First-principles data

Co2GeSi [P21], +1.2% uniaxial strain along [001]
functional: r²SCAN
mean atomic volume: 11 Å^3/atom